First-principles data

## TaFe2Pt (I-4m2), (100) surface, 5.6 Å film
DFT-PBEsol results
mean NN distance: 2.581 Å
distance between the top and bottom atomic planes of the slab: 3.703 Å
minimum interatomic distance: 2.524 Å

## (1 0 0)-oriented Al₂AuZr₂ surface (P4/mbm), 19.7 Å thick film
DFT-r2SCAN results
mean NN distance: 2.675 Å
distance between the top and bottom atomic planes of the slab: 18.70 Å
minimum interatomic distance: 2.522 Å

## La3Sb (Pm-3m), (311) surface, 8.9 Å film
DFT-r2SCAN results
mean NN distance: 3.301 Å
distance between the top and bottom atomic planes of the slab: 7.972 Å
minimum interatomic distance: 3.191 Å

## SnZrSe₄ (Pmn2₁), nanosheet, 3-layer slab
r2SCAN+D3(BJ) results
mean NN distance: 2.687 Å
vertical height h between the lowest and highest atoms: 15.68 Å
average layer spacing d_avg: 6.261 Å

## (11-20)-oriented ordered In₀.₂₅Al₀.₇₅N surface (R3m), 8.0 Å thick film
DFT-HSE06 results
mean NN distance: 1.870 Å
distance between the top and bottom atomic planes of the slab: 7.068 Å
minimum interatomic distance: 1.772 Å

## (1 1 0)-oriented AlCuNiIr surface (F-43m), 8.2 Å thick film
DFT-r2SCAN results
mean NN distance: 2.484 Å
distance between the top and bottom atomic planes of the slab: 6.559 Å
minimum interatomic distance: 2.456 Å

## C54 TiGe2 (Fddd), (010) surface, 4.3 Å film
DFT-r2SCAN results
mean NN distance: 2.613 Å
distance between the top and bottom atomic planes of the slab: 3.442 Å
minimum interatomic distance: 2.603 Å

## (1 1 0)-oriented In₄Pd₅Hf surface (P4/mmm), 9.4 Å thick film
DFT-r2SCAN results
mean NN distance: 2.753 Å
distance between the top and bottom atomic planes of the slab: 7.397 Å
minimum interatomic distance: 2.671 Å

## (1 0 0)-oriented Al₂Ag₂SSe₃ surface (C2), 16.3 Å thick film
DFT-HSE06 results
mean NN distance: 2.368 Å
distance between the top and bottom atomic planes of the slab: 16.72 Å
minimum interatomic distance: 2.238 Å

## (11-20)-oriented MoVTaC₂ surface (R3m), 6.0 Å thick film
DFT-r2SCAN results
mean NN distance: 2.014 Å
distance between the top and bottom atomic planes of the slab: 4.669 Å
minimum interatomic distance: 1.953 Å

## WAlN2 (P3m1), (11-20) surface, 4.5 Å film
DFT-r2SCAN results
mean NN distance: 1.882 Å
distance between the top and bottom atomic planes of the slab: 3.596 Å
minimum interatomic distance: 1.789 Å

## Ti2Ta (P6/mmm), (10-11) surface, 9.1 Å film
DFT-r2SCAN results
mean NN distance: 2.680 Å
distance between the top and bottom atomic planes of the slab: 6.941 Å

## (10-11)-oriented Co₆Nb₅Ta₂ surface (R-3m), 8.4 Å thick film
DFT-r2SCAN results
mean NN distance: 2.488 Å
distance between the top and bottom atomic planes of the slab: 7.568 Å
minimum interatomic distance: 2.352 Å

## (0 0 1)-oriented ordered GaAs₀.₅Sb₀.₅ surface (P2₁), 10.9 Å thick film
DFT-r2SCAN results
mean NN distance: 2.609 Å
distance between the top and bottom atomic planes of the slab: 9.804 Å
minimum interatomic distance: 2.555 Å

## (1 1 1)-oriented Ni₆Sc₂B surface (Fm-3m), 17.3 Å thick film
DFT-r2SCAN results
mean NN distance: 2.103 Å
distance between the top and bottom atomic planes of the slab: 15.43 Å
minimum interatomic distance: 1.931 Å

## (1 1 0)-oriented Zn₄Pd₂Ba₃ surface (C2/m), 8.3 Å thick film
DFT-r2SCAN results
mean NN distance: 2.734 Å
distance between the top and bottom atomic planes of the slab: 6.993 Å
minimum interatomic distance: 2.462 Å

## (11-20)-oriented Ga₂LaGe₂ surface (P-3m1), 8.8 Å thick film
DFT-r2SCAN results
mean NN distance: 2.645 Å
distance between the top and bottom atomic planes of the slab: 6.795 Å
minimum interatomic distance: 2.498 Å

## (1 0 0)-oriented BiY₃Te₂ surface (C2/m), 12.3 Å thick film
DFT-r2SCAN results
mean NN distance: 3.072 Å
distance between the top and bottom atomic planes of the slab: 10.07 Å
minimum interatomic distance: 3.004 Å

## (10-10)-oriented SnPd surface (P6₃/mmc), 10.6 Å thick film
DFT-r2SCAN results
mean NN distance: 2.703 Å
distance between the top and bottom atomic planes of the slab: 9.137 Å
minimum interatomic distance: 2.689 Å

## (0 1 0)-oriented NbHf₃CN₂ surface (Imm2), 11.3 Å thick film
DFT-r2SCAN results
mean NN distance: 2.192 Å
distance between the top and bottom atomic planes of the slab: 9.382 Å
minimum interatomic distance: 2.132 Å

## (11-20)-oriented Sn₂InPd₂Au surface (P-3m1), 6.8 Å thick film
DFT-r2SCAN results
mean NN distance: 2.725 Å
distance between the top and bottom atomic planes of the slab: 4.930 Å
minimum interatomic distance: 2.616 Å

## (11-20)-oriented RhKSe₂ surface (R3m), 9.6 Å thick film
DFT-r2SCAN results
mean NN distance: 2.621 Å
distance between the top and bottom atomic planes of the slab: 8.843 Å
minimum interatomic distance: 2.363 Å

## (1 1 0)-oriented InPdPtZr surface (F-43m), 9.3 Å thick film
DFT-r2SCAN results
mean NN distance: 2.750 Å
distance between the top and bottom atomic planes of the slab: 7.250 Å
minimum interatomic distance: 2.713 Å

## Mg6Pd2Zn (P-3m1), (11-20) surface, 6.9 Å film
DFT-r2SCAN results
mean NN distance: 2.692 Å
distance between the top and bottom atomic planes of the slab: 5.181 Å
minimum interatomic distance: 2.552 Å